{"compound": "rock-salt ScS", "system": "+1.6% [001] uniaxial strain", "method": "optB86b-vdW", "density of states within about 0.2 eV of the Fermi level [states/eV per atom]": 0.521, "mean Fermi velocity [10⁵ m/s]": 7.247, "Drude plasma energy (mean over directions) [eV]": 6.696, "Drude plasma energy (in the basal plane) [eV]": 6.753, "Drude plasma energy (along c) [eV]": 6.581, "resistivity times mean free path, ρλ (mean over directions) [10⁻¹⁶ Ω m²]": 8.464}